First-principles data

formula & symmetry & system & method & result \\
\hline
9R-BaRuO$_{3}$ & - & Ag substitutional on Ru ($\mathrm{Ag_{Ru}}$) (site 2 of 2), 1 in 6 & DFT-r2SCAN & electronic density of states near the Fermi level (within about 0.4 eV) 0.606 states/eV per atom \\
PdF$_{3}$ & R$\bar{3}$c, No. 167 & - & DFT-PBEsol & electronic density of states near the Fermi level (within about 0.4 eV) 0.552 states/eV per atom \\
Ti$_{2}$GeN & P6$_{3}$/mmc, No. 194 & W substitutional on Ti ($\mathrm{W_{Ti}}$), 1 in 16 & HSE12s & electronic density of states near the Fermi level (within about 0.4 eV) 0.442 states/eV per atom \\
Ba$_{3}$Pt$_{7}$Sn$_{2}$ & C2/m, No. 12 & neutral interstitial C ($\mathrm{C_{i}}$), 36-atom cell & DFT-HSE06 & electronic density of states near the Fermi level (within about 0.4 eV) 0.294 states/eV per atom \\
NbPtCu & P$\bar{6}$m2, No. 187 & neutral Cu vacancy ($\mathrm{V_{Cu}}$), 36-atom cell & HSE12s & electronic density of states near the Fermi level (within about 0.4 eV) 0.526 states/eV per atom \\
CoNi4Cu3 & P2/m & neutral Ni vacancy (next to 8 Cu and 4 Ni), 32-atom cell & DFT-PBEsol & electronic density of states near the Fermi level (within about 0.4 eV) 1.196 states/eV per atom; degree of spin polarisation around E$_{F}$ -49.98 %; net spin magnetization integrated over the cell 12.8 μB; largest local spin magnetic moment μ$_{spin}$ 1.734 μB \\
HfZr$_{2}$NbN$_{4}$ & P4/mmm, No. 123 & - & r2SCAN+SOC & electronic density of states near the Fermi level (within about 0.4 eV) 0.321 states/eV per atom \\
AlB6N4P3 & R3m & Si substituting for P (site 2 of 3), 11.1% Si & DFT-PBEsol & electronic density of states near the Fermi level (within about 0.4 eV) 0.057 states/eV per atom \\